First-principles data

the addition channel of the gas-phase MoO2Br2 + HCHO reaction leading to Mo(HCOO)(OH)Br2 was studied in ωB97X-D3(BJ), where its entropy of the singlet transition state for step 1 of 2 relative to the separated reactants at 298 K and 1 bar equals -165.1 J/(mol K) and its ZPE(TS) − ΣZPE(separated reactants) for step 1 of 2 on the singlet path equals 8.3 kJ/mol.
the gas-phase reaction in which CH4 adds oxidatively to the acetylacetonato complex Ir(acac)(CO) to produce IrH(acac)(CH3)(CO) (acac: acetylacetonate) was studied in ωB97X-D3(BJ), where its entropy of the singlet transition state for step 2 of 2 relative to the separated reactants at 298 K and 1 bar equals -138.3 J/(mol K) and its ZPE(TS) − ΣZPE(separated reactants) for step 2 of 2 on the singlet path equals -0.1 kJ/mol.
the gas-phase ligand exchange Co(acac)2 + BH3 → CoH(acac) + BH2OC(CH3)(CHC(CH3)(O)) (acac: acetylacetonate) was studied in ωB97X-D3(BJ), where its transition-state entropy at 298 K and 1 bar (relative to the separated reactants, quartet path, step 2 of 2) equals -141.4 J/(mol K) and its zero-point contribution to the transition-state enthalpy (relative to the separated reactants, quartet path, step 2 of 2) equals 14.6 kJ/mol.
the gas-phase reaction Si(CH3)3(NHSi(CH3)3) + Si(NH2)4 → Si(CH3)3(NH2) + Si(CH3)3(NHSi(NH2)3) (second reactant: a molecular model of an amino group; surface modeled: silicon nitride) was studied in ωB97X-D3(BJ), where its transition-state entropy at 298 K and 1 bar (relative to the separated reactants, singlet path) equals -229.1 J/(mol K) and its zero-point contribution to the transition-state enthalpy (relative to the separated reactants, singlet path) equals 16.3 kJ/mol.
the gas-phase reaction SiCl(CH3)3 + Si(NH2)(OSiH3)3 → Si(CH3)3(NHSi(OSiH3)3) + HCl (second reactant: a molecular model of an amino group on oxide; surface modeled: silicon oxynitride) was studied in ωB97X-D3(BJ), where its entropy of the singlet transition state for step 1 of 2 relative to the separated reactants at 298 K and 1 bar equals -232.2 J/(mol K) and its ZPE(TS) − ΣZPE(separated reactants) for step 1 of 2 on the singlet path equals 13.9 kJ/mol.
Within ωB97X-D3(BJ), the gas-phase ligand-exchange reaction BCl3 + AlI3 → BCl2I + AlClI2 is found to have an entropy of the singlet transition state for step 2 of 2 relative to the separated reactants at 298 K and 1 bar of -162.6 J/(mol K) and a ZPE(TS) − ΣZPE(separated reactants) for step 2 of 2 on the singlet path of -0.1 kJ/mol.
the gas-phase reaction Hf(CH3O)(MeCp)2(CH3) + Si(NH2)4 → Hf(MeCp)2(CH3)(NH2) + Si(NH2)3(OCH3) (second reactant: a molecular model of an amino group; surface modeled: silicon nitride) was studied in ωB97X-D3(BJ), where its entropy of the singlet transition state for step 2 of 2 relative to the separated reactants at 298 K and 1 bar equals -208.3 J/(mol K) and its ZPE(TS) − ΣZPE(separated reactants) for step 2 of 2 on the singlet path equals 7.6 kJ/mol.
the gas-phase protolysis WCl5 + N2H4 → W(NH2NH)Cl4 + HCl was studied in ωB97X-D3(BJ), where its transition-state entropy at 298 K and 1 bar (relative to the separated reactants, doublet path, step 2 of 2) equals -175.2 J/(mol K) and its zero-point contribution to the transition-state enthalpy (relative to the separated reactants, doublet path, step 2 of 2) equals -2.3 kJ/mol.
the gas-phase ligand exchange SiH2Cl2 + Al(N(CH3)2)3 → SiHCl2N(CH3)2 + AlH(N(CH3)2)2 was studied in ωB97X-D3(BJ), where its entropy of the singlet transition state for step 2 of 2 relative to the separated reactants at 298 K and 1 bar equals -197.2 J/(mol K) and its ZPE(TS) − ΣZPE(separated reactants) for step 2 of 2 on the singlet path equals 10.3 kJ/mol.
Within ωB97X-D3(BJ), the gas-phase silylation IrCl(CO)3 + SiH4 → Ir(SiH3)(CO)3 + HCl is found to have an entropy of the singlet transition state for step 1 of 2 relative to the separated reactants at 298 K and 1 bar of -147.5 J/(mol K) and a ZPE(TS) − ΣZPE(separated reactants) for step 1 of 2 on the singlet path of 4.7 kJ/mol.
the addition channel of the gas-phase MoO2Br2 + BH3 reaction leading to MoH(O)(BH2O)Br2 was studied in ωB97X-D3(BJ), where its entropy of the singlet transition state for step 2 of 2 relative to the separated reactants at 298 K and 1 bar equals -143.2 J/(mol K) and its ZPE(TS) − ΣZPE(separated reactants) for step 2 of 2 on the singlet path equals 9.9 kJ/mol.
the gas-phase reaction TiBr4 + N2H4 → Ti(NH2NH)Br3 + HBr was studied in ωB97X-D3(BJ), where its entropy of the singlet transition state for step 2 of 2 relative to the separated reactants at 298 K and 1 bar equals -154.3 J/(mol K) and its ZPE(TS) − ΣZPE(separated reactants) for step 2 of 2 on the singlet path equals -8.8 kJ/mol.
Within ωB97X-D3(BJ), the gas-phase silylation Pt(acac)2 + SiH4 → Pt(SiH3)(acac) + Hacac (Hacac: acetylacetone (enol), acac: acetylacetonate) is found to have an entropy of the singlet transition state for step 2 of 2 relative to the separated reactants at 298 K and 1 bar of -120.6 J/(mol K) and a ZPE(TS) − ΣZPE(separated reactants) for step 2 of 2 on the singlet path of 2.5 kJ/mol.
Within ωB97X-D3(BJ), the addition channel of the gas-phase MoO2Cl2 + BCl3 reaction leading to MoO(BCl2O)Cl3 is found to have a transition-state entropy at 298 K and 1 bar (relative to the separated reactants, singlet path) of -183.6 J/(mol K) and a zero-point contribution to the transition-state enthalpy (relative to the separated reactants, singlet path) of 4.2 kJ/mol.
Within ωB97X-D3(BJ), the gas-phase ligand-exchange reaction BBr3 + AlCl3 → BBr2Cl + AlBrCl2 is found to have an entropy of the singlet transition state for step 2 of 2 relative to the separated reactants at 298 K and 1 bar of -163.9 J/(mol K) and a ZPE(TS) − ΣZPE(separated reactants) for step 2 of 2 on the singlet path of 1.2 kJ/mol.
the gas-phase ligand exchange Cu(dmap)2 + BH3 → CuH(dmap) + BH2OCH(CH2N(CH3)2)(CH3) (dmap: 1-dimethylamino-2-propoxide) was studied in ωB97X-D3(BJ), where its transition-state entropy at 298 K and 1 bar (relative to the separated reactants, doublet path, step 2 of 2) equals -144.5 J/(mol K) and its zero-point contribution to the transition-state enthalpy (relative to the separated reactants, doublet path, step 2 of 2) equals 9.3 kJ/mol.
the gas-phase reaction Al(CH3)3 + Si(OH)3(Si(OH)3) → Al(Si(OH)3)(CH3)2 + Si(OH)3(CH3) (second reactant: a molecular model of an oxygen vacancy, which is an Si-Si bond; surface modeled: silica) was studied in ωB97X-D3(BJ) (remark: another of the model's groups binds in the highest saddle, which may lie too low), where its entropy of the singlet transition state for step 1 of 2 relative to the separated reactants at 298 K and 1 bar equals -235.3 J/(mol K) and its ZPE(TS) − ΣZPE(separated reactants) for step 1 of 2 on the singlet path equals 15.3 kJ/mol.
Within ωB97X-D3(BJ), the gas-phase protolysis Ru(dmpd)2 + HCl → Ru(dmpd)Cl + Hdmpd (Hdmpd: 2,4-dimethyl-1,3-pentadiene, dmpd: 2,4-dimethylpentadienyl) is found to have an entropy of the singlet transition state for step 2 of 2 relative to the separated reactants at 298 K and 1 bar of -140.6 J/(mol K) and a ZPE(TS) − ΣZPE(separated reactants) for step 2 of 2 on the singlet path of 13.4 kJ/mol.
the gas-phase ligand exchange Rh(hfac)(CO)2 + AlH3 → RhH(CO)2 + AlH2(hfac) (hfac: hexafluoroacetylacetonate) was studied in ωB97X-D3(BJ), where its entropy of the singlet transition state for step 2 of 2 relative to the separated reactants at 298 K and 1 bar equals -152.9 J/(mol K) and its ZPE(TS) − ΣZPE(separated reactants) for step 2 of 2 on the singlet path equals 10.9 kJ/mol.
the gas-phase insertion MoH2Cp2 + SiCl2 → MoH(SiHCl2)Cp2 was studied in ωB97X-D3(BJ), where its transition-state entropy at 298 K and 1 bar (relative to the separated reactants, singlet path) equals -170.3 J/(mol K) and its zero-point contribution to the transition-state enthalpy (relative to the separated reactants, singlet path) equals -0.6 kJ/mol.